Task: estimate the r²SCAN result for LaCuAu₃ (Cmcm, no. 63).
Answer: mean La Bader volume 22.0 Å³, mean Cu Bader volume 13.2 Å³ and mean Au Bader volume 23.2 Å³

Q: What does r2SCAN+rVV10 give for Nb3SBr6Cl (P3m1)?
A: The Nb 4d orbital occupancy per atom is 4.0, the niobium 4d band centre (filled states only, valence band top at zero) is -2.55 eV, the S 3p orbital occupancy per atom is 4.3, the sulfur 3p band centre (filled states only, valence band top at zero) is -3.14 eV, the Br 4p orbital occupancy per atom is 5.2 and the bromine 4p band centre (filled states only, valence band top at zero) is -3.50 eV.

Q: What does r²SCAN give for Sr₂Ir₂In₃ (C2/m, no. 12)?
A: The intraband plasma frequency is 3.02 eV, the Fermi velocity vF (rms) is 4.83 ×10⁵ m/s, the resistivity–mean free path product (ρλ) is 27.7 ×10⁻¹⁶ Ω m², the min. plasma freq. is 2.24 eV, the ħω_p (max) is 3.61 eV and the resistivity–mean free path product along the best axis is 20.2 ×10⁻¹⁶ Ω m².

Q: What does r2SCAN+rVV10 give for SmSbTe (P4/nmm, no. 129)?
A: The average partial charge on samarium by Bader partitioning is 1.65 e, the average partial charge on antimony by Bader partitioning is -0.52 e and the average partial charge on tellurium by Bader partitioning is -1.13 e.

Task: estimate the r²SCAN result for TiTaNb₆ (Amm2, no. 38).
Answer: stiffness matrix element C44 35.5 GPa, stiffness matrix element C55 52.6 GPa and stiffness matrix element C66 17.6 GPa

Q: What does r²SCAN give for ScCo₂Ge (Fm3̄m, no. 225)?
A: The density of electronic states at εF is 0.23 per eV per atom.

Task: estimate the HSE result for Cu₃VTeS₃ (R3m, no. 160).
Answer: computed smallest valence-to-conduction band separation at the same k-point 2.03 eV, computed SOC-corrected band gap 1.56 eV and computed min. direct gap (incl. SOC) 2.02 eV

Q: What does r²SCAN give for UNiAl (P6̄2m, no. 189)?
A: The atomic volume is 18 A^3/atom.

Q: What does r2SCAN+rVV10 give for CdSnSbAs (R3m)?
A: The imaginary part of the interband dielectric function at 0.5 eV is 2.5, the imaginary part of the interband dielectric function at 0.75 eV is 2.3, the imaginary part of the interband dielectric function at 1 eV is 3.7, the imaginary part of the interband dielectric function at 1.25 eV is 8.9, the imaginary part of the interband dielectric function at 1.5 eV is 12 and the imaginary part of the interband dielectric function at 2 eV is 9.4.

Q: What does r2SCAN + SOC give for HfFeSi (Pnma, no. 62)?
A: The anisotropy constant K is 1.07 MJ/m³, the magnetocrystalline anisotropy energy is 0.30 meV per magnetic atom, the μ₀H_a is 5.1 T, the dimensionless magnetic hardness (κ) is 2.22, the BH_max limit is 54 kJ/m³ and the μ₀M_spin is 0.52 T.

Task: estimate the r2SCAN+rVV10 shifted to the HSE06 gap result for C12H10O4 (P-1).
Answer: n(589 nm) at 32° from the a axis 1.53, refractive index at 589 nm in a direction 51° from the b axis 2.02 and refractive index at 589 nm in a direction 39° from the b axis 2.29

Q: What does HSE give for CuIn₃As₂Te₂ (P4̄m2, no. 115)?
A: The computed VBM–CBM gap is 0.5 eV.